First-principles data

crystal  symmetry  system  theory  remark  result
Sc2Pd3Ag  P4mm, #99  biaxially strained by +2% in the (001) plane, cell otherwise fixed  DFT (PBEsol)  -  DOS within ~0.2 eV of EF 0.609 states/eV per atom; ΔE vs. the undeformed cell 10.31 meV per atom; average in-plane stress (σxx + σyy)/2 (tensile > 0) 4.859 GPa
LuNi4Ga2Al  R-3m, #166  -0.5% isotropic strain within the (10-10) plane  SG4  -  DOS within ~0.2 eV of EF 0.487 states/eV per atom
Pt7In  Fm-3m, #225  -  DFT (LDA)  doubtful  DOS within ~0.2 eV of EF 1.134 states/eV per atom
FeCo2Ni  I-4m2, #119  -1.6% isotropic strain within the (001) plane  hybrid DFT (HSE06)  -  DOS within ~0.2 eV of EF 0.346 states/eV per atom; degree of spin polarisation around EF -44.71 %; maximum local spin moment 3.180 Bohr magnetons